{"formula": "tetragonal C2 Yb1(101) surface", "sg": "I4/mmm", "case": "a half layer of Yb termination above C", "xc": "r2SCAN meta-GGA", "displacement of surface ytterbium atoms away from the middle of the slab [Å]": -0.31}
{"formula": "orthorhombic Br1 O1 Tl1", "sg": "Pmmn", "xc": "r²SCAN+rVV10", "E_vac − E_CBM (monolayer) [eV]": 6.01, "single-layer thickness (outermost atoms, center to center) [Å]": 6.12, "centre-to-centre layer separation in the crystal [Å]": 8.72, "minimum interlayer atom–atom distance [Å]": 3.84}
{"formula": "hafnon (HfSiO4)", "case": "Al_Si–B_Si", "xc": "HSE06 hybrid DFT", "remark": "Al_Si–B_Si can rearrange into a lower defect", "magnetic moment (q = 0) [μ_B]": 0, "magnetic moment (q = -1) [μ_B]": 1, "magnetic moment (q = -2) [μ_B]": 0}
{"formula": "monoclinic Hf1 O4 Zr1", "sg": "Pc", "case": "Sc_Hf–Sr_Hf, ordered arrangement of the alloy atoms", "xc": "HSE06 hybrid DFT", "remark": "the host may rearrange around Sc_Hf–Sr_Hf(+2); the host may rearrange around Sc_Hf(+1); the host may rearrange around Sr_Hf(+2)", "binding energy (Fermi level at the host's own trapped hole's level, energy cost of separating the pair) [eV]": 0.33}
{"formula": "Ti2Ga3", "sg": "P4/m", "case": "(110) surface, ending in half a plane of Ga over Ti and, on the other side, ending in half a plane of Ga over TiGa", "xc": "r2SCAN meta-GGA", "surface energy averaged over both terminations [J m-2]": 1.71, "azimuthally averaged mean surface stress (tensile > 0) [N/m]": 1.7}
{"formula": "tetragonal Ce2 In1 Pt2(201) surface", "sg": "P4/mbm", "case": "a half layer of In termination above Ce", "xc": "r2SCAN meta-GGA", "local magnetic moment of the topmost Ce atoms [μ_B]": 1.05}
{"formula": "trigonal Au4 Bi1 La2 Sn1(10-10) surface", "sg": "P-3m1", "case": "LaAu2 termination above LaAu2", "xc": "r2SCAN meta-GGA", "WF [eV]": 4.1}
{"formula": "Cs2MgCl4", "sg": "Pnma", "case": "(101) surface, ending in 2 Cl over Cs and Cl", "xc": "r²SCAN+rVV10", "occupied surface-state energy referenced to the valence band top [eV]": 0.77, "surface LUMO depth below the bulk conduction band minimum [eV]": 0.12, "direction-averaged surface stress (tensile positive) [N/m]": -0.1}
{"formula": "orthorhombic Mn2 Ru1 Si3 Ti3(011) surface", "sg": "Amm2", "case": "Ti termination above Si and Ru", "xc": "r2SCAN meta-GGA", "WF [eV]": 4.3}
{"formula": "triclinic Ga3 In1 O6", "sg": "P-1", "case": "Si_Ga defect, 2i site at (0.11, 0.17, 0.71), under the growth conditions most favorable for the defect", "xc": "r²SCAN with HSE06 band edges", "energy of formation for net charge +1 with the electron chemical potential at the VBM [eV]": -3.03, "energy of formation for net charge 0 with the electron chemical potential at the VBM [eV]": 0.70}
{"formula": "HfO2", "sg": "Pca21", "case": "Sr on Hf's site next to Ta on Hf's site", "xc": "PBE0", "remark": "the host may rearrange around Sr_Hf–Ta_Hf(+2); the host may rearrange around Sr_Hf(+1)", "binding energy (Sr_Hf (q = +1) + Ta_Hf (q = +1) -> (Sr_Hf–Ta_Hf) (q = +2), energy cost of separating the pair) [eV]": 0.13}
{"formula": "hexagonal Al1 Ga1 Sr1(0001) surface", "sg": "P-6m2", "case": "Sr termination above GaAl", "xc": "r2SCAN meta-GGA", "WF [eV]": 3.0}